Simulation summary

Task: estimate the HSE result for a cubic CuBr(110)/tetragonal CuInS2(110) stack (remark: this method missed its lab check).
Answer: conduction-band offset (film minus the substrate) 0.43 eV

Q: What does r²SCAN+rVV10 with HSE06 band edges give for a mullite-type Bi2Al4O9(010)/cubic Cu3NbS4(110) stack (remark: this method missed its lab check)?
A: The conduction-band offset (film minus the substrate) is -0.37 eV.

Q: What does r²SCAN+rVV10 with HSE06 band edges give for a tetragonal BiOF(001)/B1 NaI(110) stack (remark: this method missed its lab check)?
A: The conduction-band offset (film minus the substrate) is -1.95 eV.

Task: estimate the r²SCAN+rVV10 with HSE06 band edges result for a cubic CsPbF3(110)/cubic InSb(110) stack (remark: this method missed its lab check).
Answer: conduction-band offset (film minus the substrate) 0.58 eV

Task: estimate the r²SCAN+rVV10 with HSE06 band edges result for P4/nmm PbBrF(001) on P63/m Si3N4(10-10).
Answer: conduction-band offset (film minus the substrate) -3.93 eV

Task: estimate the r²SCAN+rVV10 with HSE06 band edges result for a trigonal Te(10-10)/tetragonal BiOF(001) stack (remark: this method missed its lab check).
Answer: conduction-band offset (film minus the substrate) -1.14 eV

Q: What does r²SCAN+rVV10 with HSE06 band edges give for a β-PbF2(110)/cubic RbBr(110) stack (remark: this method missed its lab check)?
A: The conduction-band offset (film minus the substrate) is -0.73 eV.

Task: estimate the r²SCAN+rVV10 with HSE06 band edges result for a cubic PbTe(100)/trigonal CaSb2O6(10-12) stack (remark: this method missed its lab check).
Answer: conduction-band offset (film minus the substrate) -1.20 eV